Calculated properties

HSE06 predicts that MgPtCuSn in F-43m has a bulk modulus of 117 GPa.
MEAM (force field) gives Ni2Pt7 in P-31m a bulk modulus of 266 GPa.
HISS predicts that L21 InPd2Ti has a bulk modulus of 163 GPa.
PET-OMat-S (machine-learned potential) gives ordered ZnGe0.5Si0.5N2 in I-42m a bulk modulus of 179 GPa.
MACE-MPA-0 (machine-learned potential) predicts that ordered Mg0.2Cd0.6Hg0.2O in P1 has a bulk modulus of 94 GPa.
MACE-MPA-0 (machine-learned potential) gives Cl2HK in C2/c (remark: doubtful: it relaxed to a cell whose proportions differ from the given one's by over 8%) a bulk modulus of 11 GPa.
r2SCAN gives RuTa2 in I4/mmm a bulk modulus of 252 GPa.
PBEsol predicts that AlCu2Y3 in P4/mmm has a bulk modulus of 74 GPa.
rVV10 predicts that Hf2ZrS4Se2 in Cm has a bulk modulus of 38 GPa.
PET-OMAD-S (machine-learned potential) predicts that AgMgSe4Zn2 in I-42m has a bulk modulus of 56 GPa.
PET-MAD-S 1.6 (machine-learned potential) gives La4PbRh4Si3 in I4mm a bulk modulus of 53 GPa.
PET-OMat-S (machine-learned potential) predicts that Pt2RuZn in I-4m2 has a bulk modulus of 218 GPa.
MACE-MPA-0 (machine-learned potential) gives ordered LiNbSe1.5Te0.5 in P3m1 a bulk modulus of 71 GPa.
PBEsol predicts that Mo3TaZr2 in P2/m has a bulk modulus of 183 GPa.
PET-OMAD-S (machine-learned potential) gives Ca2ISb in R-3m a bulk modulus of 27 GPa.
HSE06 predicts that Mo2Ta in Fd-3m has a bulk modulus of 258 GPa.
PET-OMat-S (machine-learned potential) predicts that Ca2CdIn in P4/mmm has a bulk modulus of 32 GPa.
MACE-MPA-0 (machine-learned potential) gives ordered Ba0.25Sr0.75SnO3 in P4/mmm a bulk modulus of 137 GPa.
PBEsol predicts that V6PtNi in Pm-3 has a bulk modulus of 228 GPa.
HSE06 gives ScTi2InC in P4/mmm a bulk modulus of 142 GPa.
PBEsol predicts that BeHg2Cd2S5 in Imm2 has a bulk modulus of 66 GPa.
HSE06 gives ordered Sr0.5Ca0.5Cl in R-3m a bulk modulus of 24 GPa.
PBEsol gives GeMgTe2 in R-3m a bulk modulus of 53 GPa.
PBEsol predicts that Co2Pb3Sn in Fmm2 has a bulk modulus of 95 GPa.
HSE06 gives AsAuCaSr in F-43m a bulk modulus of 48 GPa.
GAM predicts that MgPdCuGa in F-43m has a bulk modulus of 96 GPa.
PET-OMAD-S (machine-learned potential) predicts that Hg3S7Zn4 in I-4m2 has a bulk modulus of 68 GPa.
PBEsol gives AcLuNa2Te4 in P2/m a bulk modulus of 30 GPa.
HSE06 predicts that KLiPRb in P6_3mc has a bulk modulus of 9 GPa.
PBEsol predicts that ordered In0.5Ga0.5AsO4 in Immm has a bulk modulus of 188 GPa.
PBEsol gives ordered Cd0.6Hg0.4Te in R3m a bulk modulus of 42 GPa.
MACE-MPA-0 (machine-learned potential) predicts that Al3CuLu2 in Cm has a bulk modulus of 82 GPa.